DFT results

PBEsol predicts that Ni3S2 (Cmcm) has a density of states within about 0.2 eV of the Fermi energy of 0.767 states/eV per atom. MS2 predicts that tetragonal NbTaO (P4mm) has a density of states within about 0.2 eV of the Fermi energy of 0.581 states/eV per atom.